Computed values

PW6B95-D3(BJ) on a saddle from the learned potential OrbMol-v2 run on gas-phase oxidative addition MoCp2 + N2H4 → Mo(NH2)2Cp2 (remark: not checked against measurements; DFT didn't confirm this saddle) finished: transition-state electronic energy relative to the separated reactants (singlet path) = 151.9 kJ/mol, transition-state electronic energy relative to the separated reactants (triplet path) = 179.4 kJ/mol
HSE06 ΔSCF run on SiO₂ on (001)-oriented Si, Si atom (bonded to 3 O at 1.61 to 1.62 Å and 1 B at 2.09 Å; bonded to the added B; 0.3 Å into the Si from the interface) at a Si dangling bond (backed by three Si, a model of the Pb1 centre) with B in place of the Si (charge 0; 1.1 Å into the Si from the interface) in a stack (remark: atoms' shifts narrowly missed their lab check; one small model of the interface; the frozen core made Si's shifts 12% too large in test molecules) finished: core-level Si 2p binding-energy shift (relative to the mean line inside the Si without the defect) = 2.20 eV
HSE06 on r2SCAN geometries run on a-InGaZnO₄ at a low density of 4.75 g/cm³, O atom (neighbours Zn at 1.90 Å (which has 4 O), Zn at 1.95 Å (4 O), In at 2.08 Å (5 O), Zn at 2.15 Å (3 O); 3.63 Å from the defect) at an O vacancy with one H 4.3 Å away (charge +1; as H on metal; the missing O was bonded to 2 In and 1 Ga; the metals nearest to the vacant site are Ga at 1.9 Å, In at 2.4 Å, In at 2.9 Å, Zn at 3.3 Å and Zn at 4.0 Å) (remark: such values missed their lab check; a learned potential made the glass; the sign means little, as η is near 1) finished: quadrupole coupling C_Q of ¹⁷O = -2.52 MHz, field-gradient asymmetry η = 0.93
HSE06-D3(BJ)//r2SCAN+rVV10 run on clean Si(001)-2×1, strained by +3.0% in its plane, neutral C atom on Si's site, slab area 2.51 nm² per cell (remark: a bare dimer is flat rather than buckled in some state; its k-points omit Γ, so the gap may be too wide; on this stretched face a flat dimer may be lower) finished: computed gap of the thin slab with its surface states (with C in the third atomic layer (between the dimer rows)) = 0.54 eV, highest occupied level of the slab (with C in the third atomic layer (between the dimer rows), relative to vacuum) = -5.09 eV, lowest unoccupied level of the slab (with C in the third atomic layer (between the dimer rows), relative to vacuum) = -4.56 eV, computed gap of the thin slab with its surface states (with C in the fourth atomic layer (under a dimer row)) = 0.67 eV, highest occupied level of the slab (with C in the fourth atomic layer (under a dimer row), relative to vacuum) = -5.32 eV, lowest unoccupied level of the slab (with C in the fourth atomic layer (under a dimer row), relative to vacuum) = -4.65 eV
LAK on r2SCAN geometries run on amorphous mixed oxide of indium, gallium and zinc in the atomic proportions 1:4:1, H atom (neighbours Ga at 1.64 Å (which has 3 O), In at 2.20 Å (5 O); nearest O at 2.59 and 2.75 Å) at an O vacancy holding one H (charge 0; as H on metal; the missing O was bonded to 1 In and 2 Ga; nearest metals Ga at 1.7 Å, Ga at 1.9 Å, In at 2.4 Å, Ga at 3.4 Å and Zn at 3.5 Å) (remark: a learned potential made the glass; it may ionize in a larger cell; this form is never the stable one in HSE06) finished: net s spin on the atom (in its PAW sphere) = 0.026 electrons
r2SCAN run on amorphous In-Ga-O with In:Ga = 1:5, H atom (neighbours Ga at 1.58 Å (which has 3 O), Ga at 1.75 Å (3 O); nearest O at 2.37 and 2.58 Å) at an O vacancy holding one H (charge +1; as H on metal; the missing O was bonded to 3 Ga; nearest metals Ga at 1.5 Å, Ga at 1.9 Å, Ga at 3.4 Å, Ga at 3.6 Å and Ga at 3.6 Å) (remark: such values missed their lab check, which had only other elements; a learned potential made the glass; includes a lasting rearrangement of the glass) finished: quadrupole coupling C_Q of ²H = 0.097 MHz, field-gradient asymmetry η = 0.20
r2SCAN run on θ-CuAl₂(001) (Al-terminated)/WC-type TaN(0001) (Ta-terminated) CSL interface with W in place of Cu, substituting for Cu 2.9 Å from the interface plane, one solute atom per 1.08 nm², matched at 3:15 surface cells, rotated by 15°, TaN strained by 0.1% and -3.7% (remark: not checked against measurements; an idealized interface, with no sites tried inside the TaN) finished: segregation energy from a substitutional site in bulk CuAl2 (negative if bound) = -0.57 eV
r2SCAN ΔSCF on r2SCAN+rVV10 geometries run on p(2×1)-O/Mo(110) (0.5 ML, threefold hollow), C atom (in C13H17HfO; bonded to 3 H and C; 4.8 Å above the adsorbate-free surface's top heavy atom) of reacted Hf(MeCp)2Me(OMe) (split into C13H17HfO (on Mo and O) and CH3 (on Mo)), adsorbed at an areal density of 0.55/nm² (remark: not checked against measurements; other products may be lower) finished: initial-state part of the C 1s shift (relative to C bonded to 3 H and C in gaseous Hf(MeCp)2Me(OMe), after adding the adsorbate-free surface's work function) = 1.69 eV